Calculated properties

O-terminated TiN(111) with 1 ML O on the sites of the next N layer and H on 1/3 of the O atoms, reaction O-H* + Ru(tmm)(CO)3 → O-Ru(CO)3(tmm·H)* (Ru(tmm)(CO)3 = tricarbonyl(trimethylenemethane)ruthenium) at a full inhibitor layer of 3-hexyne (bound by hexyne + H* → C6H11*; 3.1 per nm²), less one molecule per cell,, supercell area 1.62 nm², p_gas = 10 Pa
functional: transition-state theory on rev-vdW-DF2//r²SCAN+rVV10
remark: not checked against measurements; from a constrained structure, not a true saddle; the final products' energy is unknown; with estimated vibrations
log10(net TOF / s⁻¹) at 150 °C, without competing reactions: -35.5
log10(net TOF / s⁻¹) at 250 °C, without competing reactions: -28.8
log10(net TOF / s⁻¹) at 350 °C, without competing reactions: -24.2

clean Rh(111) surface, reaction MoF6 → MoF5* + F*, supercell area 0.99 nm², p_gas = 10 Pa
functional: transition-state theory on rev-vdW-DF2//r²SCAN+rVV10
remark: this method missed its lab check on sticking probabilities; its electronic state is in doubt; r2SCAN+rVV10's magnetism here may be an artefact; the product can fall back, so it assumes a further step that takes 1 s
log10(net TOF / s⁻¹) at 150 °C, without competing reactions: -5.8
log10(net TOF / s⁻¹) at 250 °C, without competing reactions: -7.0
log10(net TOF / s⁻¹) at 350 °C, without competing reactions: -7.9
log10(net TOF / s⁻¹) at 450 °C, without competing reactions: -8.4

clean Cu(111) surface, reaction Ru(EtCp)2 → Ru(EtCp)* + EtCp* (Ru(EtCp)2 = bis(ethylcyclopentadienyl)ruthenium) at a full inhibitor layer of octylphosphonic acid (bound by OctPO3H2 → PC8H18O3* + ½ H2; 5.4 per nm²), supercell area 1.48 nm², p_gas = 10 Pa
functional: transition-state theory on optB88-vdW//r²SCAN+rVV10
remark: not checked against measurements; a surface atom is drawn up, over an unknown barrier; from a constrained structure, not a true saddle; the final products' energy is unknown; the inhibitors move aside, over an unknown barrier; with estimated vibrations
log10(net TOF / s⁻¹) at 150 °C, without competing reactions: -98.5
log10(net TOF / s⁻¹) at 250 °C, without competing reactions: -79.8
log10(net TOF / s⁻¹) at 350 °C, without competing reactions: -67.0

molybdenum (110) surface with an ordered (2×1) oxygen adlayer in three-fold hollows at half-monolayer coverage, reaction Ru(tmm)(CO)3 → RuC6H6O2* + CO* (Ru(tmm)(CO)3 = tricarbonyl(trimethylenemethane)ruthenium) at a full inhibitor layer of butanethiol (bound by BuSH → C4H9S* + ½ H2; 5.0 per nm²), supercell area 1.82 nm², p_gas = 10 Pa
functional: transition-state theory on rev-vdW-DF2//r²SCAN+rVV10
remark: not checked against measurements; a structure isn't fully relaxed; from a constrained structure, not a true saddle; the final products' energy is unknown; with estimated vibrations
log10(net TOF / s⁻¹) at 150 °C, without competing reactions: -44.3
log10(net TOF / s⁻¹) at 250 °C, without competing reactions: -36.1
log10(net TOF / s⁻¹) at 350 °C, without competing reactions: -30.4

wurtzite-type CoO(0001) surface with a bridging OH coverage of 5.7 nm⁻² (model of the native oxide of Co), reaction HfCl4 → HfCl3* + Cl* at a full inhibitor layer of (dimethylamino)trimethylsilane (bound by SiMe3(NMe2) + H* → SiC3H9* + C2H7N; 2.8 per nm²), supercell area 1.40 nm², p_gas = 10 Pa
functional: transition-state theory on r²SCAN+rVV10
remark: not checked against measurements; a product has no bond to the surface, and might desorb; a surface atom is drawn up, over an unknown barrier; the product can fall back, so it assumes a further step that takes 1 s; with estimated vibrations
log10(net TOF / s⁻¹) at 150 °C, without competing reactions: -14.7
log10(net TOF / s⁻¹) at 250 °C, without competing reactions: -12.1
log10(net TOF / s⁻¹) at 350 °C, without competing reactions: -11.2

monoclinic ZrO2(-111), hydroxylated (4.5 bridging OH per nm²), reaction O-H* + Zr(NMe2)4 → O-Zr(NMe2)3* + HNMe2 (Zr(NMe2)4 = tetrakis(dimethylamido)zirconium) at a full inhibitor layer of aniline (bound by aniline + OH* → C6H6N* + H2O; 2.3 per nm²), less one molecule per cell,, supercell area 1.33 nm², p_gas = 10 Pa
functional: transition-state theory on rev-vdW-DF2//r²SCAN+rVV10
remark: not checked against measurements; other bonds change too; with estimated vibrations
log10(net TOF / s⁻¹) at 150 °C, without competing reactions: 4.2
log10(net TOF / s⁻¹) at 250 °C, without competing reactions: 4.1
log10(net TOF / s⁻¹) at 350 °C, without competing reactions: 3.9

H-capped germanium (100)-(2×1) surface, one H on each atom of the dimers, reaction Ge-H* + Si2H6 → Ge-SiH2(SiH3)* + H2, supercell area 1.28 nm², p_gas = 10 Pa
functional: transition-state theory on r²SCAN+rVV10
remark: this method missed its lab check on sticking probabilities; other bonds change too
log10(net TOF / s⁻¹) at 150 °C, without competing reactions: -16.3
log10(net TOF / s⁻¹) at 250 °C, without competing reactions: -12.9
log10(net TOF / s⁻¹) at 350 °C, without competing reactions: -10.5
log10(net TOF / s⁻¹) at 450 °C, without competing reactions: -8.7

amorphous HfO2 with 6.7 OH/nm², reaction SiH3(nBu) → SiH2(nBu)* + H* (with one of the surface's OH pulled off it and onto the Si in the product's settled form, so that the unit has no bond to the surface; SiH3(nBu) = butylsilane), supercell area 1.19 nm², p_gas = 10 Pa
functional: transition-state theory on r²SCAN+rVV10
remark: this method missed its lab check on sticking probabilities; a product has no bond to the surface, and might desorb; one patch of a glass that a learned potential made; the product can fall back, so it assumes a further step that takes 1 s; with estimated vibrations
log10(net TOF / s⁻¹) at 150 °C, without competing reactions: -12.4
log10(net TOF / s⁻¹) at 250 °C, without competing reactions: -13.0
log10(net TOF / s⁻¹) at 350 °C, without competing reactions: -13.4
log10(net TOF / s⁻¹) at 450 °C, without competing reactions: -13.6

methylated amorphous SiO2 (a model of SiOCH), with 2.8 Si-CH3 and 1.4 OH per nm², carrying the product of O-H* + Ru(dmpd)2 → O-Ru(dmpd)* + Hdmpd, reaction Ru(dmpd)* + H2 → RuH* + Hdmpd, supercell area 1.45 nm², p_gas = 10 Pa
functional: transition-state theory on r²SCAN+rVV10
remark: not checked against measurements; a spin crossing wasn't calculated; one patch of a glass that a learned potential made; the precursor's own reaction is doubtful; the product can fall back, so it assumes a further step that takes 1 s; the slab may have a lower form
log10(net TOF / s⁻¹) at 150 °C, without competing reactions: -7.1
log10(net TOF / s⁻¹) at 250 °C, without competing reactions: -7.8
log10(net TOF / s⁻¹) at 350 °C, without competing reactions: -8.4
log10(net TOF / s⁻¹) at 450 °C, without competing reactions: -8.8

clean W(110) surface, reaction MoO2Cl2 → MoO2Cl2* (between the inhibitors) at a full inhibitor layer of butanethiol (bound by BuSH → C4H9S* + ½ H2; 6.1 per nm²), less one molecule per cell,, supercell area 1.48 nm², p_gas = 10 Pa
functional: transition-state theory on r²SCAN+rVV10
remark: not checked against measurements; from a constrained structure, not a true saddle; the adsorbed precursor is ionized, so this holds only at about one per cell; the inhibitors move aside, over an unknown barrier; the reference layer relaxed to a lower form; the top may be a constrained point on the way into the layer; with estimated vibrations
log10(net TOF / s⁻¹) at 250 °C, without competing reactions: 4.2
log10(net TOF / s⁻¹) at 400 °C, without competing reactions: 4.1
log10(net TOF / s⁻¹) at 550 °C, without competing reactions: 4.0

clean Pt(111) surface, reaction C5H14NSi* → CH2* + C4H12NSi* at a full inhibitor layer of (dimethylamino)trimethylsilane (bound by SiMe3(NMe2) → SiC5H14N* + ½ H2; 1.8 per nm²), lateral cell area: 1.67 nm²
functional: transition-state theory on rev-vdW-DF2//r²SCAN+rVV10
remark: r2SCAN+rVV10 missed its lab check on layers' densities and losses; faster ways of decomposing weren't searched; the product can fall back, so it assumes a further step that takes 1 s; the products may lie far above their lowest places; with estimated vibrations
log10(net TOF / s⁻¹) at 150 °C, without competing reactions: 0.0
log10(net TOF / s⁻¹) at 250 °C, without competing reactions: -0.1
log10(net TOF / s⁻¹) at 350 °C, without competing reactions: -0.2
log10(net TOF / s⁻¹) at 450 °C, without competing reactions: -0.2

amorphous MoO3 surface bearing 4.1 OH groups per square nanometer, a model of the native oxide on Mo metal, reaction MoCl5 → MoCl4* + Cl* at a full inhibitor layer of acetic acid (bound by AcOH + OH* → C2H3O2* + H2O; 4.1 per nm²), supercell area 1.46 nm², p_gas = 10 Pa
functional: transition-state theory on r²SCAN+rVV10
remark: not checked against measurements; a product has no bond to the surface, and might desorb; a structure isn't fully relaxed; from a constrained structure, not a true saddle; may be too low, as electrons probably enter the slab's coarsely sampled conduction band; one patch of a glass that a learned potential made; the product can fall back, so it assumes a further step that takes 1 s; the reference layer relaxed to a lower form; the top may be a constrained point on the way into the layer; with estimated vibrations
log10(net TOF / s⁻¹) at 250 °C, without competing reactions: -0.1
log10(net TOF / s⁻¹) at 400 °C, without competing reactions: -3.1
log10(net TOF / s⁻¹) at 550 °C, without competing reactions: -5.0